Task: estimate the ωB97X-D3(BJ) result for gaseous SO⁺ (doublet, cation of: sulfur monoxide).
Answer: S–O distance 1.413 Å

Task: estimate the ωB97X-D3(BJ) result for gaseous SO2Br⁻ (singlet, anion of: bromodioxosulfur).
Answer: distance between the central S atom and a coordinating O atom 1.450 Å, S–Br distance 2.663 Å, bond angle ∠(Br–S–O) 102 degrees and ∠O–S–O 115 degrees

Task: estimate the ωB97X-D3(BJ) result for gaseous SOF4⁺ (doublet, cation of: thionyl tetrafluoride).
Answer: S–O distance 1.527 Å, shortest S–F bond length (central atom to ligand) 1.497 Å, longest S–F distance from the central atom to a ligand 1.548 Å, narrowest F–S–F angle 92 degrees, largest F–S–F bond angle 174 degrees and minimum bond angle θ(F–S–O) 87 degrees